DFT results

At the r²SCAN level, a neutral O interstitial (O_i) in La3Cu4P4 [No. 71] (supercell of 33 atoms) shows a maximum change in position of a host atom of 0.114 angstrom. According to r²SCAN, a neutral C self-interstitial (C_i) in Ni6In2C [No. 225] (supercell of 36 atoms) has a maximum change in position of a host atom of 0.029 angstrom. At the r²SCAN level, a neutral Rh self-interstitial (Rh_i) in Zr6RhSb2 [No. 157] (supercell of 27 atoms) shows a maximum change in position of a host atom of 0.490 angstrom. At the r²SCAN level, a neutral H interstitial (H_i) in RbKSe5 [No. 8] (supercell of 28 atoms) shows a maximum change in position of a host atom of 0.545 angstrom. According to r²SCAN, a neutral vacant Al site (Va_Al) (9-fold site) in La3Al2I2 [No. 2] (supercell of 28 atoms) has a maximum change in position of a host atom of 0.171 angstrom. According to r²SCAN, a neutral Hg self-interstitial (Hg_i) in RbLiHgF6 [No. 149] (supercell of 27 atoms) has a maximum change in position of a host atom of 0.354 angstrom. At the r²SCAN level, a neutral O vacancy (3-fold site) in CaNi2P2O8 [R-3] (52-atom cell) shows a maximum change in position of a host atom of 0.753 angstrom. According to r²SCAN, a neutral Y self-interstitial (Y_i) in melilite-type Be2Y2SiO7 (supercell of 48 atoms) has a maximum change in position of a host atom of 1.360 angstrom. According to r²SCAN, a neutral In vacancy (next to 1 N) in In6NPSb4 [Pmm2] (24-atom cell) has a maximum change in position of a host atom of 0.466 angstrom. At the r²SCAN level, a neutral Ti self-interstitial (Ti_i) in Ba3Ti2InO9 [No. 164] (supercell of 30 atoms) shows a maximum change in position of a host atom of 0.935 angstrom. According to r²SCAN, a neutral O interstitial (O_i) in La2Ir4Sn3Sb [No. 115] (supercell of 30 atoms) has a maximum change in position of a host atom of 0.305 angstrom. At the GGA-PBEsol level, a neutral Sb self-interstitial (Sb_i) in half-Heusler NiMnSb (supercell of 24 atoms) shows a maximum change in position of a host atom of 2.391 angstrom. At the HSE level, a neutral vacant O site (Va_O) (site 1 of 6) in Hf3ZrO8 [No. 38] (supercell of 24 atoms) shows a maximum change in position of a host atom of 0.073 angstrom. At the r²SCAN level, a neutral O interstitial (O_i) in Ti3CS [No. 63] (supercell of 30 atoms) shows a maximum change in position of a host atom of 0.129 angstrom. At the r²SCAN level, a neutral vacant O site (Va_O) (site 4 of 7) in ThTa2O7 [No. 2] (supercell of 40 atoms) shows a maximum change in position of a host atom of 0.187 angstrom. At the r²SCAN level, a neutral Li interstitial (Li_i) in B5N4P [No. 44] (supercell of 70 atoms) shows a maximum change in position of a host atom of 0.176 angstrom. According to r²SCAN, a neutral O interstitial (O_i) in Cs2LuAgBr6 [No. 225] (supercell of 30 atoms) has a maximum change in position of a host atom of 0.806 angstrom. According to r²SCAN, a neutral Ac self-interstitial (Ac_i) in LiAcSbH [No. 156] (supercell of 32 atoms) has a maximum change in position of a host atom of 1.154 angstrom. At the GGA-PBEsol level, a neutral O interstitial (O_i) in W2MnB2 [No. 127] (supercell of 30 atoms) (remark: not the ground state; doubtful) shows a maximum change in position of a host atom of 0.267 angstrom. According to r²SCAN, a neutral O interstitial (O_i) in SnGeSi6 [No. 156] (supercell of 32 atoms) has a maximum change in position of a host atom of 0.370 angstrom. According to r²SCAN, a neutral O interstitial (O_i) in InGa3Al3Sb7 [No. 1] (supercell of 28 atoms) has a maximum change in position of a host atom of 0.534 angstrom. At the r²SCAN level, neutral antisite P on the Al sublattice (P_Al) (site 4 of 4) in Al4N3P [No. 156] (supercell of 32 atoms) shows a maximum change in position of a host atom of 0.638 angstrom. According to r²SCAN, a neutral H interstitial (H_i) in Zr5Pb3 [No. 193] (supercell of 32 atoms) has a maximum change in position of a host atom of 0.022 angstrom. At the r²SCAN level, a neutral Li interstitial (Li_i) in Al5As4Sb [No. 44] (supercell of 30 atoms) shows a maximum change in position of a host atom of 0.082 angstrom. At the HSE level, a neutral Kr interstitial in CsCdTlCl6 [P312] (27-atom cell) shows a maximum change in position of a host atom of 0.218 angstrom. At the r2SCAN+D3(BJ) level, a neutral He interstitial (He_i) in InSbCl6 [No. 149] (supercell of 24 atoms) shows a maximum change in position of a host atom of 0.103 angstrom. At the r²SCAN level, a neutral vacant O site (Va_O) (3-fold site) in LaZr2NbO8 [No. 5] (supercell of 24 atoms) shows a maximum change in position of a host atom of 0.980 angstrom. According to r²SCAN, a neutral Mo self-interstitial (Mo_i) in Ta2Mo4C3 [No. 12] (supercell of 27 atoms) has a maximum change in position of a host atom of 0.415 angstrom. At the r²SCAN level, a neutral O interstitial (O_i) in Sr2Zn3Ga4Ge [No. 115] (supercell of 30 atoms) shows a maximum change in position of a host atom of 0.289 angstrom. According to r²SCAN, a neutral Ga self-interstitial (Ga_i) in CaPd2GaGe [No. 129] (supercell of 30 atoms) has a maximum change in position of a host atom of 2.690 angstrom. At the r²SCAN level, a neutral Sr interstitial in BaSr5Mg4 [P4/mmm] (40-atom cell) shows a maximum change in position of a host atom of 1.775 angstrom. At the r²SCAN level, a neutral Mg self-interstitial (Mg_i) in MgInF5 [No. 15] (supercell of 28 atoms) shows a maximum change in position of a host atom of 1.710 angstrom.